bare Cu2O(111), Si atom (in Cl3Si; bonded to 3 Cl, and to O of the surface) of reacted SiCl4 (split into Cl3Si (on Cu and O) and Cl (on Cu)), coverage 0.81 per nm²; HSE06 ΔSCF on r2SCAN+rVV10 geometries (remark: not checked against measurements; another termination may be more stable; the surface is metastable, as it has a lower form; includes a rearrangement of the slab; other products may be lower; less sure, as electrons probably drifted into a level that the hole pulls down); Si 2p3/2 CLS relative to Si coordinated to 4 Cl in an isolated SiCl4 molecule -1.41 eV
bare TiN(100), Si atom (in C2H6ClSi; bonded to 2 C and Cl, and to Ti of the surface) of reacted SiMe2Cl2 (split into C2H6ClSi (on Ti) and Cl (on Ti)), coverage 0.86 per nm²; RPBE ΔSCF on r2SCAN+rVV10 geometries (remark: not checked against measurements; other products may be lower); core-level Si 2p3/2 binding-energy shift (relative to Si bonded to 2 C and 2 Cl in gaseous SiMe2Cl2, after adding the adsorbate-free surface's work function) -5.14 eV
(2×1)-reconstructed Ge(100) surface with one Ge–OH and one Ge–H per dimer, all Ge–OH on the same side of the row, Si atom (in C4H12NSi; bonded to 2 H and N, and to O of the surface) of the adsorbed product of the step O-H* + SiH2(NEt2)2 → O-SiH2(NEt2)* + HNEt2, coverage 0.78 per nm²; PBEsol ΔSCF on r2SCAN+rVV10 geometries (remark: not checked against measurements; the product may have lower forms); Si 2p3/2 core-level binding-energy shift relative to Si bonded to 2 H and 2 N in gaseous SiH2(NEt2)2 -0.30 eV
bare GaAs(110) surface, Si atom (in Cl5Si2; bonded to 2 Cl and Si, and to As of the surface) of reacted Si2Cl6 (split into Cl5Si2 (on As) and Cl (on Ga)), coverage 0.74 per nm²; PBEsol ΔSCF on r2SCAN+rVV10 geometries (remark: not checked against measurements; other products may be lower); Si 2p3/2 binding energy shift relative to Si bonded to 3 Cl and Si in gas-phase Si2Cl6 -2.20 eV
hydroxyl-terminated α-Al2O3(0001) at a bridging OH coverage of 15.3 nm⁻², Si atom (in SiH; bonded to H, and to 3 O of the surface) of the adsorbed product of the step O-H* + (O)2SiHCl* → (O)3SiH* + HCl (earlier: SiHCl3 binds at O-H and loses Cl as HCl, then the grafted group loses Cl as HCl to another O-H), coverage 0.73 per nm²; r2SCAN ΔSCF on r2SCAN+rVV10 geometries (remark: not checked against measurements; the product may have lower forms); Si 2p3/2 CLS (ref. Si bonded to H and 3 Cl in SiHCl3 gas) -3.80 eV; ΔE_IS(Si 2p3/2) relative to Si bonded to H and 3 Cl in gaseous SiHCl3 -3.21 eV; ΔE_FS(Si 2p3/2) relative to Si bonded to H and 3 Cl in gaseous SiHCl3 -0.59 eV
clean monoclinic HfO2(001) slab, Si atom (bonded to N and 3 C) of intact adsorbed SiMe3(NMe2), coverage 0.95 per nm²; HSE06 ΔSCF on r2SCAN+rVV10 geometries (remark: not checked against measurements; the surface is metastable, as it has a lower form; a bond of the surface opens); Si 2p3/2 CLS (reference: Si bonded to N and 3 C in SiMe3(NMe2) vapor) 0.71 eV
bare Ir(111) slab, Si atom (bonded to 4 Br, and to Ir of the surface) of intact adsorbed SiBr4, coverage 0.98 per nm²; PBEsol ΔSCF on r2SCAN+rVV10 geometries (remark: not checked against measurements; at best metastable, as a reacted form is lower); Si 2p3/2 BE shift from Si with 4 bonded Br neighbors in SiBr4 vapor (WF of the adsorbate-free surface added) -2.72 eV
bare W(110) slab, Si atom (bonded to H, and to 3 W of the surface) of intact adsorbed SiH4, coverage 0.88 per nm²; r2SCAN ΔSCF on r2SCAN+rVV10 geometries (remark: not checked against measurements; partly dissociated, with a bond stretched by over 18%; at best metastable, as a reacted form is lower); Si 2p3/2 BE shift from Si with 4 bonded H neighbors in SiH4 vapor (WF of the adsorbate-free surface added) -2.00 eV; Si 2p3/2 binding-energy shift excluding final-state relaxation, with the pre-adsorption surface work function added (reference: Si bonded to 4 H in gas-phase SiH4) 1.59 eV; final-state (FS) term of the Si 2p3/2 CLS (ref. Si bound to 4 H in SiH4 gas, adsorbate-free surface WF added) -3.59 eV
bare bixbyite In2O3(111), Si atom (in F3Si; bonded to 3 F, and to O of the surface) of reacted SiF4 (split into F3Si (on O) and F (on In)), coverage 0.56 per nm²; r2SCAN ΔSCF on r2SCAN+rVV10 geometries (remark: not checked against measurements; other products may be lower); Si 2p3/2 CLS relative to Si coordinated to 4 F in an isolated SiF4 molecule -2.89 eV; ΔBE_initial(Si 2p3/2) vs. Si bonded to 4 F in SiF4(g) -1.14 eV; screening contribution to the Si 2p3/2 binding energy shift with respect to Si bound to 4 F atoms in gaseous SiF4 -1.75 eV
dehydrated a-SiO2 surface carrying free OH groups (1.4 per nm²) alongside strained, exposed Si atoms, Si atom (in C2H8NSi; bonded to 2 H and N, and to O of the surface) of reacted SiH3(NMe2) (split into C2H8NSi (on O) and H (on Si)), coverage 0.69 per nm²; r2SCAN ΔSCF on r2SCAN+rVV10 geometries (remark: not checked against measurements; one small patch, and a learned potential made the glass; the surface is metastable, as it has a lower form; other products may be lower); core-level Si 2p3/2 binding-energy shift (relative to Si bonded to 3 H and N in gaseous SiH3(NMe2)) 0.59 eV; initial-state part of the Si 2p3/2 shift (relative to Si bonded to 3 H and N in gaseous SiH3(NMe2)) 1.37 eV; final-state (screening) part of the Si 2p3/2 shift (relative to Si bonded to 3 H and N in gaseous SiH3(NMe2)) -0.78 eV